{"formula": "Al2Ga4As3P3", "sg": "P3m1, no. 156", "xc": "B3LYP", "calculated band gap [eV]": 2.37}
{"formula": "Cd3SbCl3", "sg": "Pm", "xc": "B3LYP", "calculated band gap [eV]": 1.75}
{"formula": "paramontroseite VO2", "case": "-1.6% biaxial strain in the (010) plane", "xc": "GGA-PBEsol", "calculated band gap [eV]": 0.00, "experimental value": "unstrained VO2 (monoclinic M1, P21/c): band gap 0.7 eV (approximate, insulating phase below 68 C)"}
{"formula": "AlB3N4", "sg": "Amm2, no. 38", "xc": "HSE06 hybrid DFT", "calculated band gap [eV]": 6.10}